{"compound": "monoclinic Ni4AuIn", "space_group": "C2/m", "system": "P = 7.5 GPa", "method": "DFT-PBEsol", "volume [Å³/atom]": 12.4}